Compound  Symmetry  Method  Computed smallest direct gap [eV]  experimental value
chalcopyrite ZnSiP2  I-42d  HSEsol  1.879  smallest direct gap 2.96 eV (300 K, electroreflectance)